DFT results

Formula  Symmetry  Case  Functional  Remark  E_f [eV]
cubic CdO2  Pa-3  neutral O vacancy, 24-atom cell, Cd-rich  AM05  doubtful: it includes the strain energy of another functional's geometry  -0.29